PBEsol predicts that TiW2CN2 (Cm) (remark: doubtful) has an electron-phonon coupling parameter of 0.074 and an electron mean free path at 300 K of 33.62 nm. r²SCAN predicts that MgAgNiAl (F-43m, #216) has an electron-phonon coupling parameter of 0.288 and an electron mean free path at 300 K of 16.03 nm. r²SCAN predicts that hafnium monosilicide (Cmcm, #63) has an electron-phonon coupling parameter of 0.169 and an electron mean free path at 300 K of 20.44 nm. PBEsol gives AuPt$_{3}$ (Pmmm, #47) an electron-phonon coupling parameter of 0.371 and an electron mean free path at 300 K of 7.337 nm. r²SCAN gives WRh7 (Fm-3m) an electron-phonon coupling parameter of 0.330 and an electron mean free path at 300 K of 7.703 nm. PBEsol gives CrB-type YGe (Cmcm) an electron-phonon coupling parameter of 0.269 and an electron mean free path at 300 K of 8.086 nm. PBEsol gives Ti$_{2}$Zn$_{2}$Sn (Cmmm, #65) (in the Sc$_{2}$Zn$_{2}$Sn lattice) an electron-phonon coupling parameter of 0.433 and an electron mean free path at 300 K of 2.328 nm. r²SCAN gives BaCd$_{4}$La (F-43m, #216) an electron-phonon coupling parameter of 0.574 and an electron mean free path at 300 K of 4.214 nm. r²SCAN gives V6WSi (Pm-3) (remark: doubtful) an electron-phonon coupling parameter of 0.416 and an electron mean free path at 300 K of 2.466 nm. PBEsol predicts that RuAl (P213) (on the lattice of PtAl) has an electron-phonon coupling parameter of 0.452 and an electron mean free path at 300 K of 2.731 nm. r²SCAN gives IrPtGeSi (Pmc2$_{1}$, #26) an electron-phonon coupling parameter of 0.288 and an electron mean free path at 300 K of 11.35 nm. PBEsol predicts that orthorhombic nickel germanide (Pnma, #62) (uniaxial [010] strain of +1.5%) has an electron-phonon coupling parameter of 0.198 and an electron mean free path at 300 K of 14.18 nm. PBEsol predicts that copper (uniaxial [110] strain of -1%) has an electron-phonon coupling parameter of 0.119 and an electron mean free path at 300 K of 41.16 nm. Experiment gives unstrained Cu (Fm-3m) an electron–phonon coupling constant of 0.13 (average over Fermi surface). PBEsol predicts that PtPd$_{2}$Zn (Pmmm, #47) (in the PtPd$_{2}$Al lattice) has an electron-phonon coupling parameter of 0.443 and an electron mean free path at 300 K of 6.440 nm. r²SCAN predicts that Ba$_{2}$Pt$_{2}$Zn (Immm, #71) has an electron-phonon coupling parameter of 0.656 and an electron mean free path at 300 K of 4.559 nm. r²SCAN gives VMo (Pm-3m, #221) an electron-phonon coupling parameter of 0.325 and an electron mean free path at 300 K of 11.32 nm. PBEsol gives MgLu$_{2}$Ag (Fm-3m, #225) (remark: doubtful: two programs disagree under PBEsol) an electron-phonon coupling parameter of 0.514. PBEsol predicts that TiNbCN (Pmm2, #25) (remark: doubtful) has an electron-phonon coupling parameter of 1.146 and an electron mean free path at 300 K of 1.494 nm. r²SCAN gives Zr$_{4}$BN$_{3}$ (Pm-3m, #221) an electron-phonon coupling parameter of 0.602 and an electron mean free path at 300 K of 6.173 nm. r²SCAN gives Ti3Pt (Pm-3n) an electron-phonon coupling parameter of 0.754 and an electron mean free path at 300 K of 1.511 nm. r²SCAN predicts that TiVMoCu (F-43m, #216) has an electron-phonon coupling parameter of 0.681 and an electron mean free path at 300 K of 2.322 nm. PBEsol predicts that VIr (P21/m) (on the lattice of NbIr) (remark: doubtful) has an electron-phonon coupling parameter of 1.353 and an electron mean free path at 300 K of 1.406 nm. r²SCAN gives LiMgIrSn (F-43m, #216) an electron-phonon coupling parameter of 0.404 and an electron mean free path at 300 K of 10.18 nm. r²SCAN predicts that IrAg$_{3}$ (Cmmm, #65) (in the IrRh$_{3}$ lattice) has an electron-phonon coupling parameter of 0.248 and an electron mean free path at 300 K of 16.43 nm. PBEsol predicts that MoW2 (Cmme) (on the lattice of TaW2) has an electron-phonon coupling parameter of 0.350 and an electron mean free path at 300 K of 12.91 nm. r²SCAN predicts that Nb3Ru (Fm-3m) has an electron-phonon coupling parameter of 0.298 and an electron mean free path at 300 K of 11.43 nm. r²SCAN gives Ir$_{2}$RhCu (Pmm2, #25) an electron-phonon coupling parameter of 0.351 and an electron mean free path at 300 K of 5.874 nm. r²SCAN gives HfTi$_{3}$C$_{4}$ (Cmmm, #65) an electron-phonon coupling parameter of 0.215 and an electron mean free path at 300 K of 20.29 nm. r²SCAN gives cubic titanium monocarbide an electron-phonon coupling parameter of 0.207 and an electron mean free path at 300 K of 22.73 nm. PBEsol gives Ti$_{4}$C$_{3}$ (C2/m, #12) (in the V$_{4}$C$_{3}$ lattice) an electron-phonon coupling parameter of 0.203 and an electron mean free path at 300 K of 14.22 nm. r²SCAN gives HfNbC$_{2}$ (Pmmn, #59) an electron-phonon coupling parameter of 0.854 and an electron mean free path at 300 K of 4.075 nm. r²SCAN predicts that HfAu4Zn (Cmmm) has an electron-phonon coupling parameter of 0.426 and an electron mean free path at 300 K of 8.514 nm.